1. PdLi4SbO6 (C2, #5): r²SCAN shifted to the HSE06 gap refractive index at 589 nm (nearly perpendicular to the ab plane) 2.11, refractive index at 589 nm (at 8° from b) 2.26, refractive index at 589 nm (at 7° from a) 2.36
2. RhPd2Te4 (C2/m, #12): r2SCAN meta-GGA absorption of a small sphere in water (400 to 700 nm) 21 μm²/μm³, absorption of a small sphere in water (700 to 1350 nm) 4.5 μm²/μm³
3. C20H44Li2N4 (P-1): r²SCAN+rVV10 formation energy -0.2 eV per atom
4. YPTe (Pnma): r2SCAN meta-GGA states at the Fermi level per eV per atom of its element (Y 4d) 0.011, states at the Fermi level per eV per atom of its element (P 3p) 0.034, states at the Fermi level per eV per atom of its element (Te 5s) 0.001, states at the Fermi level per eV per atom of its element (Te 5p) 0.020
5. Ca3AuIn3Sn2 (P-62m): r2SCAN meta-GGA formation energy -0.7 eV per atom
6. YNi2Ga3 (Cmcm): r2SCAN meta-GGA electrons per atom (filled shells, Y 4d) 2.1, band centre from the Fermi level (filled shells, Y 4d) -2.49 eV, electrons per atom (filled shells, Ni 3d) 8.9, band centre from the Fermi level (filled shells, Ni 3d) -2.22 eV, electrons per atom (filled shells, Ga 4s) 1.1, band centre from the Fermi level (filled shells, Ga 4s) -7.26 eV
7. Pd2CuNaF8 (P-1, #2): r2SCAN meta-GGA electron mass (along [101]) 6.5 m_e, electron mass (at 15° from b) 26 m_e
8. rock-salt CaTe (Fm-3m): r²SCAN with spin–orbit coupling valence split off energy 0.88 eV, valence spin splitting 0.00 meV, valence spin splitting coefficient α 0.00 eV Å, conduction spin splitting 0.00 meV, conduction spin splitting coefficient α 0.00 eV Å